Computed values

monoclinic Gd2Ge2O7 (gadolinium digermanate) (C2/m, No. 12), V(O)⁰ defect (site 3 of 3), 33-atom supercell by DFT-PBEsol -> maximum change in position of a host atom 0.875 Å
trigonal Ti6Sn2O (P-3m1, No. 164), O(i)⁰ defect, 27-atom supercell by DFT-r2SCAN -> maximum change in position of a host atom 0.292 Å
tetragonal Mg2Si (dimagnesium silicide) (P4/nmm, No. 129), O(i)⁰ defect, 24-atom supercell by DFT-r2SCAN -> maximum change in position of a host atom 0.313 Å
LaZnSi (I-4m2), neutral La interstitial, 30-atom cell by DFT-r2SCAN -> maximum change in position of a host atom 0.742 Å
hexagonal Ni6Zn2Ge (P-62m, No. 189), O(i)⁰ defect, 27-atom supercell by DFT-r2SCAN -> maximum change in position of a host atom 0.288 Å
trigonal CsHgBiF6 (P312, No. 149), F(i)⁰ defect, 27-atom supercell by DFT-HSE06 -> maximum change in position of a host atom 0.600 Å
Cd5ZnS2Se4 (Cm), neutral S interstitial, 36-atom cell by DFT-r2SCAN -> maximum change in position of a host atom 1.256 Å
tetragonal MgLa14Bi (P4/mmm, No. 123), La(i)⁰ defect, 32-atom supercell by DFT-r2SCAN (remark: doubtful: the result may have an error that comes from the set-up or the analysis) -> maximum change in position of a host atom 2.493 Å
trigonal CoPbO6At (P312, No. 149), F(i)⁰ defect, 27-atom supercell by DFT-r2SCAN -> maximum change in position of a host atom 0.175 Å
hexagonal Ti10Ga3As3 (P-62m, No. 189), Ti(i)⁰ defect, 48-atom supercell by DFT-r2SCAN -> maximum change in position of a host atom 0.274 Å
HfTi3C2 (P63/mmc), neutral C interstitial, 48-atom cell by DFT-r2SCAN (remark: doubtful: the cells may differ in a second way, such as a distortion that only some of them made, so their differences needn't come from the stated change) -> maximum change in position of a host atom 1.633 Å
ilmenite-type CoMnO3, Li(i)⁰ defect, 40-atom supercell by DFT-r2SCAN -> maximum change in position of a host atom 0.165 Å